Ca2IrPt3 [R-3m] was studied in optB88-vdW, where its c33 equals 263.6 GPa, its c44 equals 57.66 GPa, its VRH Poisson's ratio equals 0.301, its vL (polycrystal) equals 4.283 km/s, its speed of sound (shear waves, polycrystal) equals 2.283 km/s and its elastic-constant Debye temperature TD equals 285.4 K.